LAK gives Ti on Al's site in a stack of amorphous Al2O3 between Ru(0001) electrodes (2.3 angstrom from the electrode's outer atomic plane at interface no. 1, bonding partners 3 O and 2 Ru, 10.5×10¹³ per square centimetre) (remark: one site in one model; another form of the defect shifts it differently; only its sign was checked against measurements) a change in n-type Schottky barrier height, ΔSBH_n (positive with rising EWF) of -0.15 eV.